First-principles data

Task: estimate the r²SCAN result for hexagonal Pt3CuIn2 (P6/mmm).
Answer: E_form -0.30 eV atom⁻¹

Q: What does HSE06 give for monoclinic Al3O4(OH) (Cc)?
A: The calculated band gap Eg is 6.00 eV.

Q: What does r²SCAN give for CuAuGa2Al2 (P4mm)?
A: The volume per atom is 17.0 Å³/atom.

Task: estimate the r²SCAN result for rhombohedral Mn2CuBe7Al2 (R-3m).
Answer: maximum local magnetic moment 2.77 Bohr magnetons, magnetic polarization J 0.00 T, abs((N_↑ − N_↓)/(N_↑ + N_↓)) at EF 0.00 % and magnetic energy difference ΔE = E_other − EFM (lowest-energy other order) -95 meV per magnetic atom

Q: What does r²SCAN give for trigonal Mg2Fe2O5 (P-3m1)?
A: The volume per atom is 10.9 Å³/atom.

Q: What does r²SCAN give for Ag2GeO3 (Aem2)?
A: The magnetic moment per atom is 0.00 μ_B/atom.

Task: estimate the the Wannier-Mott model (on r2SCAN's masses and permittivity) result for tetragonal MgAl2Te4 (I-4) (remark: by the Wannier-Mott model).
Answer: calculated binding energy of the exciton associated with the optical gap 0.09 eV

Task: estimate the the RPA on formation and cohesion (on r2SCAN's orbitals) result for tetragonal Mg2PdPt (P4/mmm).
Answer: RPA-calculated E_form -0.81 eV atom⁻¹ and atomisation energy per atom within the random phase approximation (RPA) 3.78 eV atom⁻¹

Task: estimate the r2SCAN+U result for Cd3Co3Fe2O12 (Ia-3d).
Answer: shear modulus G 48 GPa and E-modulus 130 GPa

Task: estimate the r2SCAN+U result for rhombohedral manganese(II) orthosilicate (R-3).
Answer: E_form -2.52 eV atom⁻¹
As measured, Mn2SiO4 (olivine, Pnma) has a formation enthalpy of -2.5655 eV/atom (298.15 K).

Task: estimate the r2SCAN+rVV10 result for the (20-1) surface of Zn3In4Te9 (C2) (remark: may be polar).
Answer: surface energy γ 0.53 J m⁻²

Task: estimate the r²SCAN result for NaAuHfO3 (C2/m) (no spin).
Answer: E_form -2.35 eV atom⁻¹

Task: estimate the r²SCAN result for tetragonal Y2Fe3CoSi4 (P-4m2) (remark: the magnetic order is undecided).
Answer: maximum local magnetic moment 2.57 Bohr magnetons, magnetic polarization J 0.35 T, abs((N_↑ − N_↓)/(N_↑ + N_↓)) at EF 4 % and magnetic energy difference ΔE = E_other − EFM (lowest-energy other order) 3 meV per magnetic atom

Task: estimate the r²SCAN result for orthorhombic WFe2B4 (Immm).
Answer: E_form -0.26 eV atom⁻¹

Q: What does r²SCAN give for monoclinic Al2RhO5 (P21/c)?
A: The E_form is -2.36 eV atom⁻¹.

Task: estimate the r2SCAN+rVV10 result for Pd2Te (Ama2).
Answer: E_form -0.30 eV atom⁻¹

Q: What does r²SCAN give for Ti3BO (Cmcm)?
A: The volume per atom is 11.5 Å³/atom.

Q: What does r²SCAN give for ZrFe3Si2 (P6/mmm)?
A: The density ρ is 6.44 g/cc, the ΔE vs. competing phases is 4 meV per atom, the cohesive energy is 5.32 eV atom⁻¹ and the DOS(EF) is 0.44 per eV per atom.

Q: What does r²SCAN give for CoMo2S4 (C2/m)?
A: The E_form is -0.74 eV atom⁻¹.

Task: estimate the r²SCAN result for orthorhombic TiGaSn (Pmmm) (remark: the magnetic order is undecided).
Answer: magnetic moment per atom 0.00 μ_B/atom

Task: estimate the r²SCAN result for Cr5Ge (P4/nmm).
Answer: magnetic moment per atom 0.33 μ_B/atom

Q: What does r²SCAN give for cubic NaLaV2O6 (Fm-3m)?
A: The E_form is -2.90 eV atom⁻¹.

Q: What does the RPA on formation and cohesion (on r2SCAN's orbitals) give for monoclinic Cs2HgS2 (C2/m)?
A: The RPA-calculated E_form is -1.02 eV atom⁻¹.

Q: What does r²SCAN give for YIn3N4 (P3m1)?
A: The magnetic moment per atom is 0.01 μ_B/atom.

Task: estimate the r2SCAN+rVV10 result for orthorhombic Ni2TeS2 (Pmn21).
Answer: density ρ 5.24 g/cc, ΔE vs. competing phases 148 meV per atom and cohesive energy 3.97 eV atom⁻¹

Task: estimate the r²SCAN result for ScNbFe2SiP (P4/nmm).
Answer: density ρ 5.96 g/cc, ΔE vs. competing phases 54 meV per atom, cohesive energy 5.43 eV atom⁻¹ and DOS(EF) 0.35 per eV per atom

Q: What does r²SCAN give for InTiN2 (Pna21)?
A: The magnetic moment per atom is 0.00 μ_B/atom.

Q: What does r²SCAN give for Ag2ScRuO5 (P-1)?
A: The E_form is -1.50 eV atom⁻¹.

Q: What does r2SCAN+U give for monoclinic NaFeGa4O8 (Pm)?
A: The bulk modulus B0 is 176 GPa.

Q: What does PBEsol give for cubic Nb5Co3 (Im-3m)?
A: The magnetic moment per atom is 0.49 μ_B/atom.

Q: What does r²SCAN give for tetragonal NiGe35Si4 (I-4)?
A: The E_form is 0.04 eV atom⁻¹.

Task: estimate the r²SCAN result for orthorhombic Fe2Ni4N (Cmmm).
Answer: density ρ 8.05 g/cc, ΔE vs. competing phases 146 meV per atom, cohesive energy 4.66 eV atom⁻¹ and DOS(EF) 0.62 per eV per atom